compound, case, theory, remark, "Hf 4f7/2 binding energy (referenced to the vacuum level of the adsorbate-free surface, calibrated to one measured line) [eV]"
"hydroxylated monoclinic HfO2(-111), with 2.3 terminal OH and 2.3 bridging OH per nm²", "surface Hf atom (bonded to 6 O, and to O of the adsorbate; 1.6 Å below the adsorbate-free surface's top heavy atom; one of 2 alike) beside intact adsorbed Si(OEt)4, coverage 0.76 per nm²", r2SCAN ΔSCF on r2SCAN+rVV10 geometries, "its lab check passed, but had no case like this; its calibration, in a metal, may not carry over; less sure for a transition metal in a compound", 21.32